Simulation summary

Q: What does ωB97X-D3(BJ) give for the exchange reaction Pt(CH3)2(CO)2(g) + Zn(C2H5)2(g) → Pt(C2H5)(CH3)(CO)2(g) + Zn(C2H5)(CH3)(g)?
A: The Zn–C internuclear separation for the new bond in the second-listed product is 1.94 angstrom, the Mayer bond order of the second product's new zinc–carbon bond is 1.01 and the Hirshfeld charge on Zn in the second product is 0.48 e.

Q: What does ωB97X-D3(BJ) give for gaseous ZnEt2(NHMe2) (name: (dimethylamine)diethylzinc)?
A: The centre-to-ligand Zn–C distance is 1.983 angstrom, the zinc–nitrogen distance is 2.281 angstrom, the angle between two Zn–C bonds is 157 degrees, the smallest ∠(C–Zn–N) is 101 degrees and the widest C–Zn–N angle is 102 degrees.

Q: What does ωB97X-D3(BJ) give for gaseous Zn(CH2Ph)Cl⁻ (doublet, anion of: (benzyl)chlorozinc)?
A: The centre-to-ligand Zn–C distance is 2.077 angstrom, the zinc–chlorine distance is 2.308 angstrom and the angle between the Zn–C and Zn–Cl bonds is 112 degrees.

Q: What does ωB97X-D3(BJ) give for the gas-phase ligand exchange ZnCl2 + Zn(C2H5)2 → Zn(C2H5)Cl + Zn(C2H5)Cl?
A: The d(Zn–C) of the new bond in the product is 1.94 angstrom, the Mayer's bond order for the new zinc-carbon bond in the reaction product is 1.04, the d(Zn–Cl) of the new bond in the product is 2.11 angstrom, the Mayer's bond order for the new zinc-chlorine bond in the reaction product is 1.02 and the Hirshfeld charge of the zinc atom in the product is 0.50 e.

Task: estimate the ωB97X-D3(BJ) result for gaseous ZnEt(OSiH3)⁺ (doublet, cation of: ethyl(siloxo)zinc).
Answer: centre-to-ligand Zn–C distance 2.121 angstrom, zinc–oxygen distance 1.730 angstrom and angle between the Zn–C and Zn–O bonds 176 degrees